Relaxed structures from a DFT study of Ti substituting for Al at the coincidence interface of NiAl(110) with Ru(0001)

They can include metastable forms and reference structures, such as a clean host or a free molecule. Learned potentials proposed many of the starting structures, and made any amorphous part.

A periodic cell (Al55Ni56Ru60Ti), relaxed in r2SCAN with the first 31 atoms held:
172
Lattice="0 8.0993 0 -11.4542 -4.0497 0 -1.27 0 22.9982" pbc="T T T"
Ru -9.828 -2.694 18.972
Ru -12.131 -1.323 18.952
Ru -7.493 -1.332 18.971
Ru -9.79 0.001 18.965
Ru -5.289 0.001 19.039
Ru -12.131 1.324 18.952
Ru -7.493 1.334 18.971
Ru -2.93 1.272 18.964
Ru -9.828 2.695 18.972
Ru -5.188 2.766 18.962
Ru -12.036 4.05 19.011
Ru -7.566 4.05 18.987
Ru -5.188 5.334 18.962
Ru -2.93 6.829 18.964
Ru -2.924 4.05 19.089
Al -11.429 -2.161 21.174
Al -8.602 -2.043 21.175
Ni -7.287 0.001 21.225
Ni -4.118 0.001 21.246
Ni -1.669 0.001 21.24
Al -5.777 1.871 21.181
Al -8.602 2.044 21.175
Al -11.429 2.162 21.174
Al -2.874 2.252 21.186
Ni -9.928 4.05 21.223
Ni -4.55 4.05 21.21
Ni -1.196 4.05 21.193
Al -2.874 5.849 21.186
Al -5.777 6.229 21.181
Ni -10.062 0.001 21.402
Ni -7.091 4.05 21.38
Ni -8.773 -2.047 0.234
Ni -5.895 -2.006 0.237
Al -4.451 0 0.217
Ni -8.772 2.048 0.232
Ni -5.894 2.008 0.235
Ni -3.036 2.036 0.207
Ni -0.18 2.037 0.204
Al -10.225 4.05 0.199
Al -1.607 4.05 0.217
Ni -3.034 6.067 0.206
Ni -0.181 6.066 0.204
Al -10.21 0.002 0.301
Al -7.332 0 0.279
Al -1.613 0.002 0.302
Al -7.323 4.051 0.26
Al -4.455 4.052 0.313
Ni -8.778 4.05 2.246
Al -10.205 -2.028 2.264
Al -7.336 -2.024 2.273
Ni -8.769 0.002 2.291
Ni -5.893 0.002 2.264
Ni -3.049 0.001 2.28
Ni -0.172 0.001 2.27
Al -10.206 2.03 2.264
Al -7.336 2.026 2.271
Al -4.467 2.023 2.27
Al -1.609 2.027 2.262
Ni -5.906 4.05 2.288
Ni -3.026 4.05 2.282
Ni -0.191 4.05 2.278
Al -4.468 6.079 2.271
Al -1.611 6.074 2.262
Ni -11.633 -2.026 4.295
Ni -8.77 -2.018 4.299
Al -10.207 0 4.298
Al -7.328 0.001 4.303
Al -4.482 -0.001 4.302
Al -1.61 0 4.292
Ni -11.634 2.025 4.294
Ni -8.772 2.02 4.293
Ni -5.908 2.031 4.299
Ni -3.042 2.022 4.3
Al -7.351 4.049 4.294
Al -1.612 4.049 4.297
Al -10.198 4.05 4.287
Al -4.468 4.05 4.299
Ni -5.909 6.069 4.303
Ni -3.042 6.076 4.299
Al -10.208 -2.03 6.328
Al -7.346 -2.024 6.336
Ni -11.648 -0.003 6.312
Ni -8.772 0 6.314
Ni -3.045 -0.004 6.311
Al -10.208 2.025 6.325
Al -7.346 2.021 6.331
Al -4.473 2.02 6.325
Al -1.611 2.024 6.325
Ni -11.626 4.049 6.307
Ni -8.787 4.046 6.318
Ni -5.912 4.045 6.303
Ni -3.032 4.049 6.324
Al -4.474 6.077 6.327
Al -1.608 6.071 6.325
Ni -5.908 0.001 6.352
Al -10.224 -0.009 8.284
Al -1.606 -0.005 8.286
Al -7.359 4.052 8.309
Al -4.471 4.051 8.302
Ni -11.654 -2.029 8.383
Ni -8.791 -2.042 8.388
Al -7.36 -0.003 8.374
Al -4.442 -0.002 8.369
Ni -11.642 2.016 8.387
Ni -8.795 2.032 8.373
Ni -5.901 2.001 8.355
Ni -3.033 2.042 8.376
Al -10.224 4.046 8.375
Al -1.606 4.048 8.381
Ni -5.904 6.103 8.366
Ni -3.028 6.054 8.37
Ni -5.918 4.034 10.171
Ni -8.931 -0.007 10.272
Ni -2.884 0.004 10.306
Al -10.21 -2.231 10.406
Ni -11.417 0.002 10.377
Ni -5.859 0.017 10.36
Al -7.327 1.931 10.423
Al -4.493 1.958 10.421
Al -10.205 2.213 10.408
Al -1.633 2.231 10.412
Ni -11.876 4.045 10.374
Ni -8.626 4.023 10.387
Ni -3.244 4.047 10.397
Al -1.641 5.868 10.411
Al -4.494 6.143 10.416
Ti -7.327 -1.944 10.536
Ru -10.499 4.044 12.536
Ru -1.405 4.056 12.531
Ru -10.562 -1.272 12.634
Ru -5.921 -1.344 12.615
Ru -8.195 0.011 12.618
Ru -3.723 0.017 12.616
Ru -10.561 1.274 12.637
Ru -1.361 1.291 12.643
Ru -5.944 1.364 12.626
Ru -8.279 2.725 12.638
Ru -3.629 2.719 12.646
Ru -5.958 4.075 12.619
Ru -8.296 5.35 12.616
Ru -3.625 5.393 12.647
Ru -1.37 6.818 12.641
Ru -12.091 -1.345 14.715
Ru -7.495 -1.346 14.74
Ru -9.762 0 14.728
Ru -2.918 1.346 14.724
Ru -12.091 1.356 14.715
Ru -7.495 1.358 14.744
Ru -9.801 2.698 14.739
Ru -5.203 2.719 14.732
Ru -7.495 4.054 14.724
Ru -5.208 5.395 14.735
Ru -2.924 6.767 14.723
Ru -9.802 -2.688 14.75
Ru -5.226 0.017 14.767
Ru -12.064 4.052 14.779
Ru -2.923 4.054 14.777
Ru -3.702 0.004 16.84
Ru -10.537 4.049 16.846
Ru -1.391 4.053 16.815
Ru -5.962 -1.353 16.864
Ru -10.557 -1.337 16.877
Ru -8.253 0 16.881
Ru -10.558 1.339 16.873
Ru -1.385 1.346 16.882
Ru -5.962 1.361 16.866
Ru -8.266 2.703 16.865
Ru -3.668 2.701 16.878
Ru -5.992 4.053 16.891
Ru -8.264 5.398 16.865
Ru -3.666 5.406 16.879
Ru -1.385 6.758 16.88

A periodic cell (Al55Ni56Ru60Ti), relaxed in r2SCAN with the first 31 atoms held:
172
Lattice="0 8.0993 0 -11.4542 -4.0497 0 -1.27 0 22.9982" pbc="T T T"
Ru -9.828 -2.694 18.972
Ru -12.131 -1.323 18.952
Ru -7.493 -1.332 18.971
Ru -9.79 0.001 18.965
Ru -5.289 0.001 19.039
Ru -12.131 1.324 18.952
Ru -7.493 1.334 18.971
Ru -2.93 1.272 18.964
Ru -9.828 2.695 18.972
Ru -5.188 2.766 18.962
Ru -12.036 4.05 19.011
Ru -7.566 4.05 18.987
Ru -5.188 5.334 18.962
Ru -2.93 6.829 18.964
Ru -2.924 4.05 19.089
Al -11.429 -2.161 21.174
Al -8.602 -2.043 21.175
Ni -7.287 0.001 21.225
Ni -4.118 0.001 21.246
Ni -1.669 0.001 21.24
Al -5.777 1.871 21.181
Al -8.602 2.044 21.175
Al -11.429 2.162 21.174
Al -2.874 2.252 21.186
Ni -9.928 4.05 21.223
Ni -4.55 4.05 21.21
Ni -1.196 4.05 21.193
Al -2.874 5.849 21.186
Al -5.777 6.229 21.181
Ni -10.062 0.001 21.402
Ni -7.091 4.05 21.38
Ni -8.777 -2.049 0.233
Ni -5.898 -2.008 0.237
Al -4.454 -0.001 0.217
Ni -8.776 2.045 0.234
Ni -5.898 2.006 0.236
Ni -3.037 2.033 0.207
Ni -0.184 2.034 0.203
Al -10.229 4.047 0.2
Al -1.611 4.048 0.218
Ni -3.037 6.065 0.207
Ni -0.183 6.062 0.204
Al -10.215 -0.001 0.3
Al -7.336 -0.002 0.279
Al -1.615 -0.002 0.302
Al -7.327 4.048 0.26
Al -4.458 4.048 0.313
Ni -8.786 4.048 2.248
Al -10.214 -2.032 2.263
Al -7.343 -2.028 2.272
Ni -8.778 -0.004 2.288
Ni -5.899 -0.003 2.262
Ni -3.054 -0.003 2.279
Ni -0.179 -0.002 2.274
Al -10.213 2.026 2.265
Al -7.344 2.022 2.273
Al -4.474 2.018 2.27
Al -1.616 2.023 2.263
Ni -5.912 4.046 2.287
Ni -3.031 4.046 2.283
Ni -0.198 4.046 2.279
Al -4.472 6.074 2.27
Al -1.615 6.07 2.263
Ni -11.643 -2.03 4.295
Ni -8.784 -2.024 4.294
Al -10.217 -0.006 4.298
Al -7.339 -0.005 4.299
Al -4.492 -0.007 4.3
Al -1.62 -0.006 4.293
Ni -11.643 2.022 4.299
Ni -8.785 2.016 4.299
Ni -5.917 2.025 4.3
Ni -3.051 2.016 4.3
Al -10.209 4.045 4.291
Al -7.361 4.043 4.292
Al -4.477 4.043 4.298
Al -1.621 4.044 4.299
Ni -5.917 6.062 4.299
Ni -3.05 6.07 4.3
Al -10.223 -2.037 6.337
Al -7.36 -2.032 6.323
Ni -11.657 -0.013 6.311
Ni -8.787 -0.014 6.311
Ni -5.924 -0.01 6.348
Ni -3.062 -0.011 6.309
Al -10.223 2.016 6.338
Al -7.359 2.011 6.324
Al -4.486 2.011 6.325
Al -1.622 2.016 6.329
Ni -11.641 4.039 6.309
Ni -8.802 4.041 6.32
Ni -5.922 4.039 6.303
Ni -3.043 4.039 6.325
Al -4.487 6.067 6.323
Al -1.623 6.061 6.33
Al -10.235 -0.006 8.301
Al -1.63 -0.016 8.281
Al -7.365 4.034 8.294
Al -4.487 4.033 8.302
Ni -8.79 -2.057 8.376
Ni -11.667 -2.041 8.396
Al -7.379 -0.012 8.362
Al -4.474 -0.013 8.367
Ni -11.662 2.016 8.407
Ni -8.799 2.031 8.384
Ni -5.923 1.989 8.354
Ni -3.053 2.028 8.375
Al -10.238 4.04 8.378
Al -1.618 4.039 8.383
Ni -3.066 6.042 8.373
Ni -5.924 6.081 8.352
Ni -5.933 4.028 10.178
Ni -8.916 -0.035 10.272
Ni -2.94 -0.012 10.287
Al -10.204 -2.253 10.411
Al -7.317 -1.956 10.428
Ni -11.425 -0.025 10.39
Ni -5.924 -0.012 10.364
Al -7.341 1.925 10.428
Al -4.532 1.94 10.42
Al -1.678 2.223 10.416
Ni -11.934 4.048 10.38
Ni -3.276 4.038 10.397
Ni -8.568 4.058 10.387
Al -1.678 5.853 10.411
Al -4.535 6.131 10.422
Ti -10.207 2.231 10.531
Ru -1.405 4.041 12.53
Ru -10.496 4.071 12.513
Ru -10.552 -1.281 12.641
Ru -5.938 -1.345 12.632
Ru -8.174 0.011 12.602
Ru -3.711 0.008 12.619
Ru -10.564 1.258 12.625
Ru -1.353 1.293 12.647
Ru -5.94 1.354 12.626
Ru -8.251 2.737 12.642
Ru -3.628 2.711 12.641
Ru -5.946 4.063 12.63
Ru -8.265 5.379 12.641
Ru -3.616 5.397 12.639
Ru -1.336 6.808 12.632
Ru -9.791 -2.688 14.747
Ru -12.081 -1.346 14.722
Ru -7.493 -1.345 14.745
Ru -9.754 0.005 14.746
Ru -2.913 1.345 14.722
Ru -12.084 1.357 14.727
Ru -7.495 1.358 14.741
Ru -9.791 2.703 14.74
Ru -5.199 2.717 14.727
Ru -7.491 4.064 14.726
Ru -5.195 5.396 14.732
Ru -2.913 6.764 14.72
Ru -5.22 0.006 14.751
Ru -12.055 4.047 14.778
Ru -2.92 4.052 14.771
Ru -3.7 0.002 16.837
Ru -10.531 4.052 16.845
Ru -1.391 4.051 16.816
Ru -5.958 -1.354 16.863
Ru -10.555 -1.338 16.877
Ru -8.249 0.003 16.883
Ru -10.553 1.341 16.875
Ru -1.382 1.344 16.881
Ru -5.957 1.359 16.861
Ru -8.26 2.705 16.867
Ru -3.664 2.698 16.877
Ru -5.985 4.051 16.885
Ru -8.261 5.399 16.871
Ru -3.664 5.405 16.877
Ru -1.382 6.758 16.887

A periodic cell (Al55Ni56Ru60Ti), relaxed in r2SCAN with the first 31 atoms held:
172
Lattice="0 8.0993 0 -11.4542 -4.0497 0 -1.27 0 22.9982" pbc="T T T"
Ru -9.828 -2.694 18.972
Ru -12.131 -1.323 18.952
Ru -7.493 -1.332 18.971
Ru -9.79 0.001 18.965
Ru -5.289 0.001 19.039
Ru -12.131 1.324 18.952
Ru -7.493 1.334 18.971
Ru -2.93 1.272 18.964
Ru -9.828 2.695 18.972
Ru -5.188 2.766 18.962
Ru -12.036 4.05 19.011
Ru -7.566 4.05 18.987
Ru -5.188 5.334 18.962
Ru -2.93 6.829 18.964
Ru -2.924 4.05 19.089
Al -11.429 -2.161 21.174
Al -8.602 -2.043 21.175
Ni -7.287 0.001 21.225
Ni -4.118 0.001 21.246
Ni -1.669 0.001 21.24
Al -5.777 1.871 21.181
Al -8.602 2.044 21.175
Al -11.429 2.162 21.174
Al -2.874 2.252 21.186
Ni -9.928 4.05 21.223
Ni -4.55 4.05 21.21
Ni -1.196 4.05 21.193
Al -2.874 5.849 21.186
Al -5.777 6.229 21.181
Ni -10.062 0.001 21.402
Ni -7.091 4.05 21.38
Ni -8.766 -2.053 0.234
Ni -5.886 -2.011 0.237
Al -4.443 -0.005 0.217
Ni -8.765 2.042 0.235
Ni -5.889 2.002 0.235
Ni -3.027 2.03 0.204
Ni -0.176 2.03 0.205
Al -10.219 4.044 0.2
Al -1.601 4.045 0.217
Ni -3.029 6.06 0.207
Ni -0.175 6.059 0.203
Al -10.205 -0.006 0.3
Al -7.326 -0.007 0.279
Al -1.607 -0.007 0.302
Al -7.316 4.045 0.261
Al -4.449 4.043 0.312
Ni -8.766 4.038 2.247
Al -10.194 -2.041 2.264
Al -7.321 -2.038 2.273
Ni -8.757 -0.014 2.287
Ni -5.878 -0.012 2.264
Ni -3.036 -0.013 2.284
Ni -0.162 -0.013 2.271
Al -10.195 2.016 2.264
Al -7.323 2.012 2.272
Al -4.454 2.008 2.268
Al -1.598 2.013 2.262
Ni -5.891 4.035 2.288
Ni -3.014 4.035 2.281
Ni -0.181 4.037 2.278
Al -4.454 6.065 2.271
Al -1.599 6.061 2.263
Ni -11.618 -2.047 4.295
Ni -8.754 -2.04 4.294
Al -10.191 -0.021 4.294
Al -7.308 -0.02 4.299
Al -4.462 -0.019 4.306
Al -1.594 -0.02 4.296
Ni -11.619 2.006 4.295
Ni -8.754 1.999 4.295
Ni -5.886 2.011 4.299
Ni -3.024 2.004 4.299
Al -10.181 4.029 4.287
Al -7.331 4.03 4.292
Al -4.449 4.029 4.299
Al -1.595 4.03 4.298
Ni -5.884 6.049 4.304
Ni -3.025 6.058 4.305
Al -10.188 -2.056 6.321
Al -7.32 -2.051 6.32
Ni -11.625 -0.028 6.313
Ni -8.75 -0.03 6.306
Ni -3.024 -0.025 6.321
Al -10.186 2 6.321
Al -7.319 1.995 6.32
Al -4.447 1.993 6.338
Al -1.589 1.998 6.33
Ni -11.605 4.02 6.308
Ni -8.764 4.022 6.321
Ni -5.881 4.02 6.303
Ni -3.009 4.021 6.319
Al -1.589 6.044 6.332
Al -4.446 6.051 6.342
Ni -5.878 -0.023 6.352
Al -10.189 -0.036 8.284
Al -7.34 -0.037 8.346
Al -1.571 -0.04 8.292
Al -7.326 4.018 8.299
Al -4.436 4.016 8.312
Ni -11.611 -2.056 8.384
Ni -8.762 -2.076 8.359
Al -4.423 -0.039 8.403
Ni -11.599 1.983 8.381
Ni -8.759 2.008 8.358
Ni -5.888 1.966 8.359
Ni -3 1.997 8.389
Al -10.194 4.019 8.373
Al -1.578 4.016 8.379
Ni -3.003 6.022 8.404
Ni -5.885 6.066 8.363
Ni -5.887 3.97 10.171
Ni -2.792 -0.056 10.336
Ni -8.858 -0.037 10.254
Al -10.137 -2.225 10.411
Al -7.302 -2.024 10.419
Ni -11.351 -0.028 10.384
Ni -5.993 -0.021 10.367
Al -7.327 1.941 10.421
Al -4.469 1.858 10.428
Al -10.141 2.171 10.404
Al -1.566 2.203 10.406
Ni -11.784 4.029 10.361
Ni -8.606 4.021 10.378
Ni -3.214 3.989 10.412
Al -1.566 5.819 10.41
Ti -4.492 6.109 10.53
Ru -10.496 4.048 12.549
Ru -1.404 4.038 12.518
Ru -10.57 -1.277 12.639
Ru -5.974 -1.323 12.623
Ru -8.19 0.011 12.607
Ru -3.729 0.018 12.62
Ru -10.582 1.278 12.639
Ru -1.382 1.279 12.645
Ru -5.956 1.368 12.619
Ru -8.283 2.734 12.636
Ru -3.637 2.706 12.649
Ru -5.96 4.086 12.615
Ru -8.292 5.378 12.636
Ru -3.617 5.382 12.634
Ru -1.387 6.821 12.631
Ru -9.809 -2.693 14.741
Ru -12.096 -1.349 14.719
Ru -9.773 0.004 14.725
Ru -2.925 1.345 14.739
Ru -12.104 1.352 14.716
Ru -7.504 1.357 14.744
Ru -9.809 2.693 14.734
Ru -5.21 2.724 14.714
Ru -7.506 4.056 14.715
Ru -5.211 5.4 14.735
Ru -2.932 6.765 14.733
Ru -7.512 -1.349 14.753
Ru -5.234 0.009 14.754
Ru -12.069 4.047 14.773
Ru -2.928 4.045 14.795
Ru -3.712 0.002 16.844
Ru -10.54 4.048 16.843
Ru -1.393 4.051 16.82
Ru -5.968 -1.354 16.864
Ru -10.56 -1.339 16.872
Ru -8.259 0.002 16.876
Ru -10.562 1.338 16.873
Ru -1.387 1.343 16.884
Ru -5.965 1.363 16.86
Ru -8.268 2.704 16.861
Ru -3.675 2.699 16.881
Ru -5.995 4.052 16.887
Ru -8.269 5.397 16.868
Ru -3.673 5.403 16.881
Ru -1.388 6.756 16.885

A periodic cell (Al55Ni56Ru60Ti), relaxed in r2SCAN with the first 31 atoms held:
172
Lattice="0 8.0993 0 -11.4542 -4.0497 0 -1.27 0 22.9982" pbc="T T T"
Ru -9.828 -2.694 18.972
Ru -12.131 -1.323 18.952
Ru -7.493 -1.332 18.971
Ru -9.79 0.001 18.965
Ru -5.289 0.001 19.039
Ru -12.131 1.324 18.952
Ru -7.493 1.334 18.971
Ru -2.93 1.272 18.964
Ru -9.828 2.695 18.972
Ru -5.188 2.766 18.962
Ru -12.036 4.05 19.011
Ru -7.566 4.05 18.987
Ru -5.188 5.334 18.962
Ru -2.93 6.829 18.964
Ru -2.924 4.05 19.089
Al -11.429 -2.161 21.174
Al -8.602 -2.043 21.175
Ni -7.287 0.001 21.225
Ni -4.118 0.001 21.246
Ni -1.669 0.001 21.24
Al -5.777 1.871 21.181
Al -8.602 2.044 21.175
Al -11.429 2.162 21.174
Al -2.874 2.252 21.186
Ni -9.928 4.05 21.223
Ni -4.55 4.05 21.21
Ni -1.196 4.05 21.193
Al -2.874 5.849 21.186
Al -5.777 6.229 21.181
Ni -10.062 0.001 21.402
Ni -7.091 4.05 21.38
Ni -8.774 -2.046 0.233
Ni -5.895 -2.004 0.237
Al -4.451 0.001 0.216
Ni -5.894 2.008 0.237
Ni -3.037 2.036 0.206
Ni -0.18 2.038 0.204
Ni -8.773 2.05 0.233
Al -10.226 4.05 0.199
Al -1.609 4.051 0.218
Ni -3.035 6.068 0.207
Ni -0.183 6.065 0.203
Al -10.212 0.003 0.3
Al -7.334 0.001 0.279
Al -1.613 0.003 0.301
Al -7.323 4.052 0.26
Al -4.455 4.052 0.313
Ni -8.781 4.053 2.247
Al -10.208 -2.026 2.263
Al -7.339 -2.023 2.269
Ni -8.772 0.003 2.291
Ni -5.894 0.003 2.262
Ni -3.049 0.003 2.278
Ni -0.175 0.003 2.273
Al -10.209 2.032 2.262
Al -7.339 2.028 2.269
Al -4.468 2.023 2.271
Al -1.611 2.029 2.26
Ni -5.903 4.053 2.291
Ni -3.029 4.052 2.287
Ni -0.193 4.053 2.28
Al -4.467 6.082 2.27
Al -1.611 6.076 2.26
Ni -11.638 -2.023 4.295
Ni -8.775 -2.018 4.294
Al -10.21 0.002 4.295
Al -7.328 0.002 4.3
Al -4.484 0.002 4.308
Al -1.614 0.002 4.293
Ni -11.638 2.028 4.295
Ni -8.775 2.022 4.294
Ni -5.911 2.033 4.294
Ni -3.04 2.024 4.296
Al -10.204 4.052 4.285
Al -7.355 4.052 4.289
Al -4.468 4.052 4.306
Al -1.614 4.052 4.299
Ni -5.911 6.071 4.293
Ni -3.041 6.081 4.295
Al -10.215 -2.026 6.328
Al -7.348 -2.025 6.325
Ni -11.644 0.002 6.307
Ni -8.777 0.001 6.309
Ni -3.039 0.001 6.315
Al -10.214 2.029 6.327
Al -7.348 2.027 6.325
Al -4.476 2.012 6.329
Al -1.614 2.032 6.334
Ni -3.037 4.05 6.336
Ni -11.631 4.051 6.305
Ni -8.801 4.051 6.312
Ni -5.907 4.05 6.308
Al -4.475 6.089 6.328
Al -1.614 6.07 6.334
Ni -5.92 0 6.354
Al -10.225 0.001 8.288
Al -1.593 0.002 8.29
Al -7.378 4.052 8.299
Ni -11.64 -2.023 8.395
Ni -8.798 -2.033 8.369
Al -7.383 0.002 8.361
Al -4.455 0.004 8.39
Ni -11.637 2.027 8.395
Ni -8.799 2.037 8.369
Ni -5.924 1.997 8.365
Ni -3.032 2.035 8.395
Al -10.223 4.053 8.375
Ti -4.49 4.052 8.373
Al -1.592 4.053 8.386
Ni -5.922 6.106 8.366
Ni -3.033 6.07 8.394
Ni -5.976 4.056 10.209
Ni -8.907 0.004 10.275
Ni -2.856 0.005 10.319
Al -10.184 -2.207 10.41
Al -7.341 -1.948 10.421
Ni -11.386 0.005 10.39
Ni -5.967 0.004 10.374
Al -4.522 1.932 10.436
Al -7.341 1.957 10.422
Al -10.183 2.216 10.412
Al -1.624 2.247 10.419
Ni -11.85 4.054 10.374
Ni -8.634 4.054 10.384
Ni -3.255 4.053 10.431
Al -1.627 5.861 10.417
Al -4.519 6.176 10.438
Ru -10.488 4.054 12.54
Ru -1.397 4.055 12.534
Ru -10.559 -1.27 12.639
Ru -5.944 -1.348 12.63
Ru -8.173 0.005 12.605
Ru -3.721 0.006 12.614
Ru -10.559 1.279 12.64
Ru -1.359 1.287 12.643
Ru -5.945 1.355 12.632
Ru -8.27 2.74 12.633
Ru -5.934 4.054 12.648
Ru -8.27 5.368 12.633
Ru -1.359 6.819 12.641
Ru -3.625 2.714 12.651
Ru -3.626 5.393 12.654
Ru -9.798 -2.691 14.736
Ru -12.088 -1.349 14.718
Ru -7.498 -1.349 14.742
Ru -9.76 0.004 14.729
Ru -2.916 1.344 14.722
Ru -12.087 1.355 14.718
Ru -7.497 1.356 14.745
Ru -9.799 2.698 14.736
Ru -5.199 2.712 14.738
Ru -7.494 4.055 14.714
Ru -5.2 5.396 14.74
Ru -2.916 6.763 14.72
Ru -5.226 0.003 14.753
Ru -12.06 4.052 14.781
Ru -2.92 4.051 14.779
Ru -3.703 0.001 16.838
Ru -10.532 4.051 16.843
Ru -1.389 4.053 16.817
Ru -5.962 -1.355 16.864
Ru -10.555 -1.338 16.873
Ru -8.252 0 16.877
Ru -10.555 1.339 16.875
Ru -1.384 1.344 16.884
Ru -5.961 1.358 16.864
Ru -8.264 2.703 16.864
Ru -3.666 2.697 16.88
Ru -5.99 4.049 16.887
Ru -8.264 5.398 16.866
Ru -3.665 5.404 16.88
Ru -1.384 6.757 16.883

A periodic cell (Al55Ni56Ru60Ti), relaxed in r2SCAN with the first 31 atoms held:
172
Lattice="0 8.0993 0 -11.4542 -4.0497 0 -1.27 0 22.9982" pbc="T T T"
Ru -9.828 -2.694 18.972
Ru -12.131 -1.323 18.952
Ru -7.493 -1.332 18.971
Ru -9.79 0.001 18.965
Ru -5.289 0.001 19.039
Ru -12.131 1.324 18.952
Ru -7.493 1.334 18.971
Ru -2.93 1.272 18.964
Ru -9.828 2.695 18.972
Ru -5.188 2.766 18.962
Ru -12.036 4.05 19.011
Ru -7.566 4.05 18.987
Ru -5.188 5.334 18.962
Ru -2.93 6.829 18.964
Ru -2.924 4.05 19.089
Al -11.429 -2.161 21.174
Al -8.602 -2.043 21.175
Ni -7.287 0.001 21.225
Ni -4.118 0.001 21.246
Ni -1.669 0.001 21.24
Al -5.777 1.871 21.181
Al -8.602 2.044 21.175
Al -11.429 2.162 21.174
Al -2.874 2.252 21.186
Ni -9.928 4.05 21.223
Ni -4.55 4.05 21.21
Ni -1.196 4.05 21.193
Al -2.874 5.849 21.186
Al -5.777 6.229 21.181
Ni -10.062 0.001 21.402
Ni -7.091 4.05 21.38
Ni -8.769 -2.046 0.234
Ni -5.89 -2.006 0.237
Al -4.446 0.001 0.217
Ni -8.767 2.049 0.234
Ni -5.89 2.009 0.237
Ni -3.031 2.036 0.205
Ni -0.176 2.038 0.204
Al -10.222 4.05 0.2
Al -1.602 4.05 0.217
Ni -3.029 6.068 0.206
Ni -0.177 6.065 0.203
Al -10.207 0.003 0.3
Al -7.328 0.001 0.279
Al -1.609 0.003 0.301
Al -7.319 4.052 0.259
Al -4.45 4.052 0.312
Ni -8.771 4.052 2.246
Al -10.2 -2.026 2.261
Al -7.327 -2.025 2.272
Ni -8.76 0.002 2.292
Ni -5.883 0.002 2.265
Ni -3.038 0.003 2.282
Ni -0.166 0.002 2.274
Al -10.2 2.031 2.262
Al -7.327 2.029 2.272
Al -4.456 2.023 2.268
Al -1.601 2.028 2.26
Ni -5.895 4.052 2.286
Ni -3.016 4.052 2.282
Ni -0.185 4.052 2.279
Al -4.456 6.08 2.268
Al -1.602 6.076 2.261
Ni -11.624 -2.025 4.296
Ni -8.764 -2.018 4.288
Al -10.2 0.001 4.294
Al -7.314 0.001 4.306
Al -4.465 0.001 4.301
Al -1.597 0.001 4.294
Ni -11.624 2.027 4.295
Ni -8.764 2.02 4.288
Ni -5.89 2.033 4.294
Ni -3.028 2.024 4.3
Al -10.185 4.05 4.289
Al -7.338 4.051 4.298
Al -4.456 4.051 4.297
Al -1.601 4.051 4.296
Ni -5.889 6.07 4.294
Ni -3.028 6.078 4.3
Al -10.194 -2.025 6.331
Al -7.327 -2.032 6.32
Ni -11.64 0.001 6.308
Ni -8.756 0 6.315
Ni -3.023 0 6.312
Al -10.193 2.025 6.33
Al -7.327 2.032 6.319
Al -4.455 2.018 6.333
Al -1.595 2.027 6.334
Ni -11.612 4.05 6.308
Ni -8.783 4.05 6.323
Ni -5.88 4.05 6.304
Ni -3.015 4.05 6.32
Al -4.455 6.083 6.332
Al -1.595 6.073 6.334
Ni -5.887 0 6.356
Al -10.215 0 8.289
Al -1.589 0 8.292
Al -4.434 4.05 8.304
Al -7.331 4.051 8.308
Ni -11.63 -2.025 8.395
Ni -8.767 -2.048 8.378
Ti -7.347 0.001 8.392
Al -4.414 0.002 8.39
Ni -11.627 2.026 8.395
Ni -8.768 2.049 8.377
Ni -5.882 2.01 8.368
Ni -3.011 2.046 8.389
Al -10.217 4.052 8.381
Al -1.584 4.052 8.383
Ni -5.882 6.092 8.368
Ni -3.014 6.056 8.388
Ni -5.877 4.053 10.185
Ni -8.887 0.003 10.28
Ni -2.827 0.005 10.333
Al -10.162 -2.208 10.414
Al -7.303 -1.979 10.444
Ni -11.379 0.004 10.388
Ni -5.913 0.003 10.386
Al -4.48 1.929 10.426
Al -7.303 1.984 10.444
Al -10.162 2.214 10.415
Al -1.606 2.245 10.418
Ni -11.833 4.053 10.375
Ni -8.601 4.052 10.389
Ni -3.242 4.052 10.406
Al -1.608 5.862 10.415
Al -4.478 6.177 10.427
Ru -10.494 4.054 12.54
Ru -1.408 4.056 12.529
Ru -10.572 -1.271 12.639
Ru -5.947 -1.35 12.635
Ru -8.183 0.004 12.61
Ru -3.732 0.006 12.614
Ru -10.571 1.279 12.64
Ru -1.372 1.286 12.644
Ru -5.948 1.357 12.636
Ru -8.283 2.737 12.642
Ru -3.633 2.718 12.645
Ru -5.962 4.056 12.631
Ru -8.283 5.37 12.642
Ru -3.635 5.388 12.647
Ru -1.371 6.82 12.642
Ru -9.805 -2.69 14.74
Ru -12.096 -1.348 14.72
Ru -7.503 -1.35 14.744
Ru -9.766 0.004 14.724
Ru -2.924 1.344 14.724
Ru -12.095 1.354 14.72
Ru -7.502 1.357 14.746
Ru -9.806 2.697 14.74
Ru -5.206 2.714 14.729
Ru -7.503 4.054 14.722
Ru -5.206 5.393 14.732
Ru -2.924 6.762 14.722
Ru -5.231 0.004 14.758
Ru -12.065 4.052 14.779
Ru -2.925 4.051 14.776
Ru -3.706 0.001 16.839
Ru -10.537 4.051 16.845
Ru -1.393 4.052 16.816
Ru -5.965 -1.356 16.864
Ru -10.559 -1.337 16.873
Ru -8.256 -0.001 16.878
Ru -10.559 1.338 16.876
Ru -1.387 1.344 16.882
Ru -5.963 1.359 16.864
Ru -8.267 2.703 16.866
Ru -3.67 2.698 16.879
Ru -5.993 4.05 16.885
Ru -8.267 5.398 16.867
Ru -3.669 5.404 16.879
Ru -1.387 6.757 16.881
